DFT results

At the r2SCAN + spin-orbit coupling level, conduction-band electrons in orthorhombic Cd3Zn2TeSe4 [Imm2, no. 44] shows a maximum PF/τ at 300 K of 1.2 ×10¹⁰ W/(m K² s), a maximum PF/τ at 600 K of 3.4 ×10¹⁰ W/(m K² s) and a maximum PF/τ at 900 K of 6.2 ×10¹⁰ W/(m K² s).

According to r2SCAN + spin-orbit coupling, conduction-band electrons in orthorhombic SrO3 [Aea2, no. 41] has a maximum S²σ/τ at 600 K for abs(S) ≥ 100 μV/K of 15 ×10¹⁰ W/(m K² s).

According to r2SCAN + spin-orbit coupling, mobile holes (h⁺) in monoclinic Ag2GeS3 [Cc, no. 9] (remark: The undoped crystal's own electrons and holes change the coefficient by 10 μV/K or more up to 10¹⁹ per cm³ at 900 K, and the second set's often at heavier doping and lower temperature too. Those values, of which some even have their sign reversed, hang on the gap, and on giving electrons and holes the same relaxation time. r2SCAN usually makes a gap too narrow. HSE06 gives these bands a gap of 1.54 eV) has a maximum PF/τ at 300 K of 16 ×10¹⁰ W/(m K² s), a maximum PF/τ at 600 K of 25 ×10¹⁰ W/(m K² s) and a maximum PF/τ at 900 K of 31 ×10¹⁰ W/(m K² s).

At the HSE06 + spin-orbit coupling level, mobile holes (h⁺) in orthorhombic MgB2C2 [Cmce, no. 64] shows a maximum PF/τ at 300 K of 37 ×10¹⁰ W/(m K² s), a maximum PF/τ at 600 K of 71 ×10¹⁰ W/(m K² s) and a maximum PF/τ at 900 K of 110 ×10¹⁰ W/(m K² s).

At the HSE06 + spin-orbit coupling level, mobile holes (h⁺) in orthorhombic BiSeI [Pnma, no. 62] shows a maximum PF/τ at 300 K of 12 ×10¹⁰ W/(m K² s), a maximum PF/τ at 600 K of 24 ×10¹⁰ W/(m K² s) and a maximum PF/τ at 900 K of 35 ×10¹⁰ W/(m K² s).

At the r2SCAN + spin-orbit coupling level, mobile holes (h⁺) in monoclinic HgZnTe2 [Cm, no. 8] (remark: The undoped crystal's own electrons and holes change the coefficient by 10 μV/K or more up to 10¹⁸ per cm³ at 600 K and up to 10¹⁹ at 900 K, and the second set's often at heavier doping and lower temperature too. Those values, of which some even have their sign reversed, hang on the gap, and on giving electrons and holes the same relaxation time. r2SCAN usually makes a gap too narrow. HSE06 gives these bands a gap of 0.72 eV) shows a maximum S²σ/τ at 300 K for abs(S) ≥ 100 μV/K of 4.7 ×10¹⁰ W/(m K² s).

At the HSE06 + spin-orbit coupling level, mobile holes (h⁺) in tetragonal Ag2GaAlTe4 [I-4, no. 82] shows a maximum PF/τ at 300 K of 5.7 ×10¹⁰ W/(m K² s), a maximum PF/τ at 600 K of 18 ×10¹⁰ W/(m K² s) and a maximum PF/τ at 900 K of 33 ×10¹⁰ W/(m K² s).

According to r2SCAN + spin-orbit coupling, conduction-band electrons in triclinic YCuW2O8 [P-1, no. 2] (remark: The undoped crystal's own electrons and holes change the coefficient by 10 μV/K or more up to 10¹⁸ per cm³ at 900 K, and the second set's often at heavier doping and lower temperature too. Those values hang on the gap, and on giving electrons and holes the same relaxation time. r2SCAN usually makes a gap too narrow. HSE06 gives these bands a gap of 2.35 eV) has a maximum PF/τ at 300 K of 9.8 ×10¹⁰ W/(m K² s), a maximum PF/τ at 600 K of 20 ×10¹⁰ W/(m K² s) and a maximum PF/τ at 900 K of 23 ×10¹⁰ W/(m K² s).